Calculated properties

With LDA, we obtain for Bi1 Ca1 I1 O2 (100) (I4mm) (slab thickness = 8.0 Å) a surface energy of 0.71 J m⁻².
Calculations on the (10-10) surface of Sc6ZnTe2 (P-62m) (20.0 Å film) with BEEF-vdW (remark: doubtful: it includes the strain energy of another functional's geometry) yield a surface energy of 0.90 J m⁻².